DFT results

diamond cubic Si (space group Fd-3m), C on Si's site next to Pt on Si's site, charge -1, spin 1/2, about Cs symmetry, nucleus: Pt with 1 C at 2.19 Å and 3 Si at 2.34 to 2.40 Å, part of the defect and with the most spin / HSE06 hybrid DFT (remark: transition-metal guests' couplings missed their lab check; much of the isotropic part may be the PAW potential's error; the orbital term is left out, and may be large) / isotropic ¹⁹⁵Pt hyperfine coupling constant A_iso -288 MHz
beta-Si3N4 (space group P63/m), Pt on Si's site, charge -3, spin 1/2, about C1 symmetry, nucleus: Pt with 4 N at 2.00 to 2.28 Å and 1 Si at 2.30 Å, part of the defect and with the most spin / DD-PBE0 on HSE06 geometries (remark: transition-metal guests' couplings missed their lab check; much of the isotropic part may be the PAW potential's error; the orbital term is left out, and may be large) / isotropic ¹⁹⁵Pt hyperfine coupling constant A_iso 2108 MHz